Calculated properties

The As–vacancy pair (E center) in diamond-cubic germanium (Fd-3m, No. 227) (at the measured lattice, charge -2, spin 1/2, about Cs symmetry, nucleus: Ge with 3 Ge at 2.48 to 2.53 Å, with the most spin, mean of 2 alike) was studied in r2SCAN on HSE06 geometries (remark: probably depends on the cell's size; sensitive to the k-mesh; the isotropic part lacks core polarization), where its isotropic ⁷³Ge hyperfine constant equals -158 MHz and its ⁷³Ge anisotropic hf coupling A_aniso (A∥ = A_iso + 2A_aniso) equals -6.20 MHz.